RPBE predicts that a 5-atom palladium nucleus on the clean TiC(100) surface (lowest-energy geometry found, no chemical reaction with the support) (remark: the same calculation in r2SCAN+rVV10 missed its lab check) has an E_b = [n E_adatom/slab − E_cluster/slab − (n − 1) E_slab]/n of 0.29 eV, a detachment energy of one atom to an isolated adatom of 0.33 eV, a mean adsorption energy per atom relative to free atoms (positive = exothermic) of 2.84 eV and an E_3 + E_2 − E_N (adsorbed clusters, N the total number of atoms) of 0.45 eV.

B2GP-PLYP-D3(BJ)//ωB97X-D3(BJ) gives the gas-phase dissociative electron attachment e⁻ + SeMe(OtBu) → Se(OtBu) + CH3⁻ (remark: not checked against measurements) a 0 K thermochemical threshold energy of 2.47 eV.

transition-state theory with Eckart tunneling on ωB97M-V//ωB97X-D3(BJ) predicts that the gas-phase protolysis SiH2Cl2 + CH3SH → SiHCl2SCH3 + H2 (remark: this method missed its lab check on rates) has a log10 of the per-collision reaction probability at 100 °C in the high-pressure limit of -29.4, a log10 of the per-collision reaction probability at 200 °C in the high-pressure limit of -24.4, a log10 of the per-collision reaction probability at 300 °C in the high-pressure limit of -21.1 and a log10 of the per-collision reaction probability at 400 °C in the high-pressure limit of -18.7.

optB86b-vdW on r²SCAN geometries predicts that a substitutional Ga impurity at the Si site in IrSi (iridium monosilicide) (space group Pnma) (remark: not checked against measurements) has a heat of solution of gallium (references: bulk Ga and bulk Si) of 0.80 eV.

HISS predicts that N on O's site next to a vacancy of O in β-Ga2O3 (space group C2/m) (on the O site with 4 Ga neighbours at a mean 2.01 Å and the O site with 3 Ga neighbours at a mean 1.87 Å, net spin 0 μB at charge +3 and 1 μB at charge +2) (remark: a lower electronic state was found; the pair isn't bound at some charges; from an extrapolated curve; such values missed their lab check) has a relaxation energy in charge state +2, from the equilibrium geometry of charge state +3 of 4.49 eV and a Huang-Rhys parameter for charge state +2, from the relaxed geometry of charge state +3 of 120.

PBEsol on r²SCAN geometries gives Be diffusion by exchange with a vacancy in TiRu (space group Pm-3m) (replacing titanium, with a titanium-site vacancy as its partner) (remark: not checked against measurements; may not be converged with the cell's size) a vacancy–solute binding energy, positive for attraction of -0.39 eV.

rev-vdW-DF2 predicts that the reaction HI* → H* + I* on Si-terminated CoSi2(111) (remark: this method missed its lab check; probably too high; no saddle, as the path falls straight to the products) has a maximum energy along the proposed reaction path, relative to the adsorbed reactant of 0.08 eV and a barrier along the proposed path, relative to the gas-phase reactant of -0.22 eV.

DFT-r2SCAN gives an O atom (bonded to 1 In and 3 Ga at 1.95 to 2.30 Å) in amorphous In-Ga-Zn oxide (In:Ga:Zn = 1:4:1) (defect-free, quenched sample 5) (remark: such values missed their lab check; a learned potential made the glass) a NQCC C_Q for ¹⁷O of 2.11 MHz and an asymmetry η_Q of the quadrupole coupling tensor of 0.50.

rev-vdW-DF2//r²SCAN+rVV10 gives the etch step *PH2 + *PH → *P + PH3(g) (PH3 forming from PH2 and a neighbouring PH; once the site has reacted with 3 HBr) on InP (110) surface, no adsorbates (periodic surface cell, 1.47 nm² in area) (remark: not checked against measurements; a higher saddle may lie on the way; the initial surface may have a lower form; the reference surface relaxed to a lower form; the saddle covers only a later part of the step; the saddle covers only part of the step) an energy barrier of the back reaction from the adsorbed products of 0.26 eV.

transition-state theory on HSE06-D3(BJ)//r²SCAN+rVV10 predicts that the reaction SiCl3* → SiCl2* + Cl* (further dissociation; following Si2Cl6 → SiCl3* + SiCl3*; the grafted Si is bonded to one N of the surface; SiCl3 = trichlorosilyl) on uncovered β-Si3N4(0001) (slab model with a 1.50 nm² lateral cell) (remark: not checked against measurements; the starting surface has a lower form) has a log10 of the rate coefficient for crossing the barrier, in s⁻¹, at 100 °C of 4.5, a log10 of the rate coefficient for crossing the barrier, in s⁻¹, at 200 °C of 6.2, a log10 of the rate coefficient for crossing the barrier, in s⁻¹, at 300 °C of 7.3 and a log10 of the rate coefficient for crossing the barrier, in s⁻¹, at 400 °C of 8.1.

r²SCAN on HSE06 geometries predicts that a defect pair of a substitutional Ca impurity at the Hf site and a substitutional S impurity at the O site in m-hafnium dioxide (charge +1, spin 1/2, on the O site with 3 Hf at a mean 2.08 Å, about C1 symmetry, nucleus: O with 1 S at 2.09 Å and 3 Hf at 2.15 to 2.20 Å, 2.09 Å from the atom with the most spin) (remark: this charge is never the stable one) has a nuclear quadrupole coupling constant of ¹⁷O of -4.50 MHz and a net spin within the atom's Voronoi cell of 0.230 electrons.

HSE06 on r²SCAN+rVV10 geometries gives tetragonal P42/nmc Hf0.5Zr0.5O2 with Al and W substituting 6.25% and 3.12% of the cations, respectively (fully relaxed, single Zr15Hf14Al2WO64 SQS) (remark: not checked against measurements; the tetragonal cell is distorted, and is tetragonal only on average) a computed VBM–CBM gap (counting any defect levels) of 4.45 eV.

r²SCAN+rVV10 gives Pca21-phase Hf0.5Zr0.5O2 doped with 3.12% Al and 3.12% Gd (cation-site basis) and containing 1.56% compensating O vacancies (O-site basis) (cell relaxed to zero stress, single Hf15Zr15AlGdO63 SQS, all units switched together through Pbcm, oxygen penetrating the cation planes) (remark: not checked against measurements) a ferroelectric switching barrier of 132.4 meV per formula unit, an energy difference between the reversed and initial states at fixed dopant positions of 0.0 meV per formula unit and a P_sp (half the switching charge along c) of 70.0 μC/cm2.

PBEsol + transition-state theory with r²SCAN vibrations predicts that a lone iridium atom adsorbed on the (210) plane of its own fcc crystal (Ir) (unreconstructed) (remark: the same calculation in r2SCAN missed its lab check; this ideal face wouldn't be stable in equilibrium) has a log10 of the surface-defect hopping diffusivity in cm²/s at 300 °C, transverse to [001] of -18.1.

harmonic transition-state theory on r²SCAN+rVV10//rev-vdW-DF2 gives the reaction Mo((CH3)3CN)2Cl2* → Mo((CH3)3CN)2Cl* + Cl* on Mo(110) precovered with 6.8 Cl per nm² (slab area 1.75 × 10⁻¹⁴ cm² per cell) (remark: the same calculation in rev-vdW-DF2 missed its lab check on clean surfaces' barriers; a ligand has nearly left the adsorbed molecule; an earlier saddle may be higher; may be too fast, as any rise to the separated fragments isn't counted) a log10 k_fwd (s⁻¹) at 200 °C of 8.7, a log10 k_fwd (s⁻¹) at 300 °C of 9.4 and a log10 k_fwd (s⁻¹) at 400 °C of 9.9.

r²SCAN+rVV10//rev-vdW-DF2 gives the reaction Co(CH2CHCH2)(CO)3* → Co(CO)3* + CH2CHCH2* on Co/Si-terminated CoSi(100) precovered with 2.6 N(CH3)2 per nm² (1.56 nm² cell) (remark: the same calculation in rev-vdW-DF2 missed its lab check on clean surfaces' barriers; the path may rise further; only an estimate, as no saddle converged; the slab's lower magnetic state isn't used; further bonds break past the saddle) an E_TS relative to the gas-phase reactant of -1.30 eV.

HSE06 ΔSCF on r²SCAN+rVV10 geometries gives a Br atom (bonded to 2 Zn of the surface; accepting an H bond from O) of reacted HBr (split into Br (on Zn) and H (on O)) on fluorinated ZnO(10-10) (wurtzite) with F at 11.9 per nm² (areal coverage of 0.75 per square nanometer) (remark: its lab check passed, but had no case like this; the surface is metastable, as it has a lower form; other products may be lower) an E_B(Br 3d5/2) (adsorbate-free surface E_vac = 0, calibrated to one experimental line) of 75.51 eV.

DFT-HSE06 gives an O-substituted N dangling bond with two Si back-bonds near the Si3N4/polar GaN interfaces (GaN(0001)/a-Si3N4, Ga face, interface 1, distance 2.7 Å into a-Si3N4) (remark: one site in one model; shallow levels aren't counted) an equilibrium defect charge state across the full band gap of GaN of 0.00 e.

RPBE//rev-vdW-DF2 predicts that the reaction Ru(Me-amd)2(CO)2* → Ru(Me-amd)2(CO)* + CO* on Al-terminated RuAl(100) precovered with 22.3 Ru per nm² (1.61 nm² cell, Me-amd: N,N'-dimethylacetamidinate) (remark: the program warned about an electronic state; the search may have missed a lower arrangement of the layer) has an E_TS relative to the gas-phase reactant of -2.65 eV.

DD-PBE0 on r²SCAN+rVV10 geometries predicts that rock-salt MgO with 2 B on Mg sites and 1 Mg vacancy in a 16-formula-unit supercell (lowest-energy ordering among those sampled, stress-free cell, SG Fmm2) (remark: not checked against measurements) has a computed VBM–CBM gap of 7.66 eV.

DFT-PBEsol predicts that the band of the Si-O stretch of OH bonded to In and Si (one mode per cell) at the reacting site after the step In-O-H* + HfCl4 → In-O-HfCl3* + HCl (earlier: InMe3 binds at O-H and loses Me as CH4, then H2O replaces the grafted group's Me with OH, releasing CH4 (twice)) on α-cristobalite SiO2(101) with 4.9 single silanols per nm² (1.6 nm² cell) (remark: another conformer than in r2SCAN+rVV10; the product may have lower forms) has an average length of the stretching bonds of 1.669 Å.

DFT-HSE06 gives Ca on Y's site next to interstitial H in cubic Y2O3 (space group Ia-3) (charge -1, spin 1/2, on the Y site with 6 O at a mean 2.28 Å, about C1 symmetry, nucleus: H with 1 O at 2.09 Å and 4 Y at 2.32 to 2.58 Å, part of the defect and with the most spin) (remark: this charge is never the stable one) an isotropic ¹H HFCC a_iso of 1047 MHz, a ¹H anisotropic hyperfine constant b (A∥ = a + 2b) of -1.72 MHz, a net spin within the atom's Voronoi cell of 0.579 electrons and a net s-electron spin within the atom's projector augmented-wave sphere of 0.279 electrons.

HSE06//r²SCAN+rVV10 predicts that a restructured amorphous Ta2O5 surface bearing OH groups following uptake of 1.6 HCl per nm² (periodic surface cell, 1.27 nm² in area) (remark: one patch of a glass that a learned potential made; the starting surface has a lower form) has a HOMO level of the slab's upper half relative to vacuum of -8.27 eV and a lowest unoccupied state in the upper half of the slab, referenced to the vacuum level of -3.54 eV.

r²SCAN-D4/SMD//B3LYP-D4 with 12 explicit outer waters gives the aqueous half-reaction [Ru(NH3)4(H2O)2]⁴⁺ + e⁻ ⇌ [Ru(NH3)4(H2O)2]³⁺ (remark: the method's mean absolute error on like measurements is 0.30 V; a species often fell apart among outer waters) a standard-state reduction potential referenced to SHE of 1.48 V.